Computed values

Ti2WRh9 (R3m), dilute Fe solute | r2SCAN | ΔH_sol(Fe) -0.22 eV | E_sol(Fe) at the solubility limit 0.21 eV | lattice volume change per dissolved iron atom -1.6 Å³
tetragonal LaRuGe3 (I4mm, no. 107), (101) surface plane | r2SCAN | surface energy σ 1.3 J m-2
tetragonal KCu4S3 (P4/mmm, no. 123), (101) surface plane | r2SCAN | vacuum work function 3.9 eV
triclinic CaFeP2O7 (P-1, no. 2) | r²SCAN+U | total magnetic moment per atom 0.0 Bohr magnetons per atom
cubic Mn28Ni (I-43m, no. 217) | r2SCAN | shear modulus G 50 GPa | Young's modulus E 123 GPa
monoclinic Y4N3 (C2/m, no. 12) | r2SCAN | ΔE_f -1.6 eV per atom
monoclinic Ag2HgGeTe2S2 (C2, no. 5), neutral Ag-site vacancy (V_Ag), Ag-rich | r²SCAN+rVV10 | formation enthalpy 0.4 eV
rock-salt ScN, (100) surface plane | r2SCAN | semilocal IP 3.76 eV | depth of the conduction band minimum below the vacuum level in semilocal DFT 3.44 eV
orthorhombic GaTa3O9 (Pmma, no. 51) | a search for surface states (r²SCAN) (remark: the crystal distorts in a learned potential) | calculated band gap narrowing due to unoccupied surface states 0.00 eV | calculated intrusion of filled surface bands into the bulk gap 0.26 eV | calculated total in-gap energy width of surface states 0.26 eV
orthorhombic Sc6Rh2Al (Immm, no. 71) | r2SCAN | calculated band gap 0.0 eV
monoclinic LaNd3Ga4O12 (Pm, no. 6) | r2SCAN | B_0 184 GPa
Ni3B (Pnma), interstitial B | r2SCAN | B–host binding energy for a single guest atom -0.33 eV | ΔV_rel(B_i) 7.3 Å³ | net cell magnetic moment change ΔM for one added B atom 0.00 μ_B